Computed values

Calculations on the (11-1) surface of Pd4B (palladium boride) (space group C2/c) with RPBE yield a work function φ of 4.28 eV. With r²SCAN, we obtain for CrIrO4 (chromium iridium oxide) (space group I41md) a V/N of 10.1 Å3/atom. Calculations on L21 Pd2HfAl(110) with r²SCAN yield a r2SCAN energy change on adsorption of CH4 without dissociation of -0.35 eV. With r2SCAN, with faces that a learned potential relaxed and DFT didn't, we obtain for Sc3MgIr4 intermetallic (space group Im-3m) (face: (1 1 0)) a nanoparticle formation energy ΔE_f at a size of 5 nm, using slab models relaxed only with a machine-learned interatomic potential of -0.641 eV atom⁻¹. With r2SCAN+rVV10, we obtain for Zn4MnIn2Te8 (zinc manganese indium telluride) (space group I-4m2) a formation energy of -0.49 eV atom⁻¹. Calculations on Mn2TeO6 (space group P42/mnm) with HSE yield a theoretical band gap of 2.77 eV. With HSE, we obtain for Li5SbO5 (space group C2/m) a theoretical band gap of 4.92 eV. Calculations on Rb2Zn3S4 (rubidium zinc sulfide) (space group Ibam) with HSE yield a formation energy of -1.10 eV atom⁻¹. With r²SCAN, we obtain for Ni7AsP2 (space group Cc) a net magnetization of 0.00 μB per atom. With the study of a defect (r2SCAN, against HSE06's band edges), we obtain for a B_{i} center in TbCuW2O8 (terbium copper tungsten oxide) (space group P-1) a ΔH_f of the defect at E_F = E_VBM + E_g/2 in its most favorable growth limit of 4.07 eV and an interstitial E_f at E_F = E_g/2 (elemental chemical potential) of -0.17 eV. With r²SCAN, we obtain for MnAl7W12O48 (manganese aluminum tungsten oxide) (space group P1) a shear modulus of 38 GPa and an E of 84 GPa. Calculations on the (0001) surface of Hf5Sn3 intermetallic (space group P63/mcm) with r²SCAN yield an E_surf of 1.62 J/m^2.